## MnTiVSe$_{4}$ (manganese titanium vanadium selenide) (No. 1), Cd$_{\mathrm{Ti}}$ center, 1 of 4 replaced
DFT-LDA results
remark: doubtful: it includes the strain energy of another functional's geometry
energy of substitution: 3.14 eV

## cesium fluoroborate (No. 62), K$_{\mathrm{Cs}}$ center, 1 of 4 replaced
SCAN+rVV10 results
remark: doubtful: it includes the strain energy of another functional's geometry
energy of substitution: 0.23 eV

## SrBi$_{2}$Al$_{2}$O$_{7}$ (strontium bismuth aluminum oxide) (No. 155), Ge$_{\mathrm{Al}}$ center, 1 of 8 replaced
GGA-PBEsol results
energy of substitution: 4.29 eV

## MgZnGaAl$_{2}$ intermetallic (No. 107), Pb$_{\mathrm{Mg}}$ center, 1 of 5 replaced
r2SCAN+SOC results
energy of substitution: 0.85 eV

## TaMo3Se8 (Pmm2), Cl substituting for Se (site 3 of 4), 1 in 16
HSE06+D3(BJ) results
energy of substitution: 0.33 eV

## AgSn$_{2}$ intermetallic (No. 139), Ga$_{\mathrm{Sn}}$ center, 1 of 18 replaced
HSE results
energy of substitution: 0.05 eV

## L12 PdCu$_{3}$ (No. 221), Ge$_{\mathrm{Pd}}$ center, 1 of 8 replaced
DFT-LDA results
remark: doubtful: it includes the strain energy of another functional's geometry
energy of substitution: -0.01 eV

## Au$_{7}$Zn intermetallic (No. 225), Ga$_{\mathrm{Zn}}$ center, 1 of 4 replaced
MACE-MPA-0 (machine-learned potential) results
energy of substitution: 0.13 eV

## Ag$_{3}$CuF$_{8}$ (silver copper fluoride) (No. 166), Au$_{\mathrm{Cu}}$ center, 1 of 4 replaced
r2SCAN+rVV10 results
energy of substitution: 2.93 eV

## Sr$_{2}$PtNSb (No. 123), In$_{\mathrm{Sb}}$ center, 1 of 6 replaced
r2SCAN+SOC results
energy of substitution: 1.40 eV

## zincblende aluminium arsenide (No. 216), Bi$_{\mathrm{As}}$ center, 1 of 27 replaced
WC results
remark: doubtful: it includes the strain energy of another functional's geometry
energy of substitution: 1.50 eV

## Sn$_{5}$BiSb$_{4}$ (tin bismuth antimonide) (No. 69), As$_{\mathrm{Sn}}$ center (next to 1 Bi and 5 Sb), 1 of 15 replaced
DFT-LDA results
remark: doubtful: it includes the strain energy of another functional's geometry
energy of substitution: 0.22 eV

## RuIr intermetallic (No. 141), Pt$_{\mathrm{Ir}}$ center, 1 of 16 replaced
GGA-PBEsol results
remark: doubtful
energy of substitution: 0.07 eV

## ZrSnS$_{2}$Se$_{2}$ (No. 12), Pt$_{\mathrm{Sn}}$ center, 1 of 6 replaced
HSE06+D3(BJ) results
energy of substitution: 0.17 eV

## LaZnIn (P63mc), Sn substituting for In, 1 in 8
r²SCAN results
energy of substitution: -0.25 eV

## CaNi$_{2}$P$_{2}$O$_{8}$ (No. 148), Ba$_{\mathrm{Ca}}$ center, 1 of 4 replaced
SCAN+rVV10 results
remark: doubtful: it includes the strain energy of another functional's geometry
energy of substitution: -0.80 eV

## zirconium(IV) silicate (No. 141), Sb$_{\mathrm{Si}}$ center, 1 of 6 replaced
HSE results
remark: doubtful: the cell isn't fully relaxed
energy of substitution: 8.68 eV

## RuAl2 (I4/mmm), Co substituting for Al, 1 in 32
r2SCAN+rVV10 results
energy of substitution: 1.76 eV

## Sc$_{6}$Cu$_{5}$Zn intermetallic (No. 65), W$_{\mathrm{Sc}}$ center (next to 7 Cu, 6 Sc and 1 Zn), 1 of 18 replaced
GGA-PBEsol results
energy of substitution: 2.20 eV

## MgY$_{3}$Zn$_{4}$ intermetallic (No. 166), In$_{\mathrm{Mg}}$ center, 1 of 4 replaced
DFT-LDA results
remark: doubtful: it includes the strain energy of another functional's geometry
energy of substitution: -0.18 eV

## MgNiAu$_{6}$ intermetallic (No. 123), Co$_{\mathrm{Ni}}$ center, 1 of 4 replaced
PET-OMat-S (machine-learned potential) results
energy of substitution: 0.57 eV

## HfGe$_{2}$SiO$_{8}$ (No. 6), Sb$_{\mathrm{Si}}$ center, 1 of 4 replaced
PET-OMat-S+D3(BJ) (machine-learned potential) results
energy of substitution: 3.52 eV

## In$_{4}$Ga$_{3}$Sb$_{7}$ (indium gallium antimonide) (No. 8), Ge$_{\mathrm{In}}$ center (site 1 of 4), 1 of 12 replaced
PET-OMat-S (machine-learned potential) results
energy of substitution: 0.63 eV

## MgIn9Ga2 (P4/mmm), Zn substituting for Ga, 1 in 4
DFT-LDA results
remark: doubtful: it includes the strain energy of another functional's geometry
energy of substitution: 0.28 eV

## Sr$_{4}$TiCoO$_{8}$ (strontium titanium cobalt oxide) (No. 65), S$_{\mathrm{O}}$ center (next to 1 Co), 1 of 16 replaced
r²SCAN results
energy of substitution: 2.43 eV

## VMo$_{7}$ intermetallic (No. 166), Nb$_{\mathrm{V}}$ center, 1 of 4 replaced
r²SCAN results
energy of substitution: 0.11 eV

## beryllium diphosphide (No. 15), Cl$_{\mathrm{Be}}$ center (site 2 of 2), 1 of 8 replaced
PET-OMat-S (machine-learned potential) results
energy of substitution: 2.71 eV

## Ca₂LaRuO₆ (calcium lanthanum ruthenium oxide) (R3̄), cobalt atom occupying a ruthenium lattice site, 1/4 substitution
GGA-PBEsol results
remark: doubtful
energy of substitution: 1.47 eV

## Ti$_{4}$GeN$_{2}$ (No. 63), Sn$_{\mathrm{Ge}}$ center, 1 of 6 replaced
PET-MAD-S 1.6 (machine-learned potential) results
energy of substitution: 1.67 eV

## MgBeSi$_{2}$P$_{4}$ (No. 82), Sn$_{\mathrm{Si}}$ center (site 2 of 2), 1 of 10 replaced
HSE results
remark: doubtful: it includes the strain energy of another functional's geometry
energy of substitution: 0.45 eV

## Al$_{3}$As$_{2}$Sb (No. 31), Si$_{\mathrm{Al}}$ center (next to 4 As), 1 of 12 replaced
r²SCAN results
remark: doubtful
energy of substitution: 2.17 eV

## Y$_{4}$Ag$_{3}$Zn intermetallic (No. 123), Sn$_{\mathrm{Zn}}$ center, 1 of 4 replaced
r²SCAN results
remark: doubtful
energy of substitution: -0.73 eV